Simulation summary

* V_O–2F complex near the interface of m-HfO₂(001) on a-SiO₂, 0.7 Å into the monoclinic HfO2 from interface 1: TASK (remark: one site in one model; a metastable level in HSE06; the same calculation in HSE06 missed its lab check) transition level above valence band of monoclinic HfO2 (+1/0) 0.23 eV